| crystal | space group | case | method | remark | result |
|---|---|---|---|---|---|
| quartz (O2Si) | P3_221 | Li–Ge defect pair (Li_i–Ge_Si), charge -1, atom: Li with 4 O at 1.74 to 2.18 Å, part of the defect | PBEsol ΔSCF on r²SCAN geometries | such values missed their lab check, which had only other elements | Li 1s core-level binding energy shift relative to interstitial Li in charge state +1 -4.00 eV |
| OZn | - | Li–Li defect pair (Li_i–Li_Zn), charge 0, atom: Li with 3 O at 1.81 to 1.96 Å, 1 Li at 2.07 Å and 4 Zn at 2.58 to 2.67 Å, part of the defect | HSE06 ΔSCF on r²SCAN geometries | such values missed their lab check, which had only other elements | Li 1s core-level binding energy shift relative to substitutional Li on the Zn site in charge state -1 1.69 eV |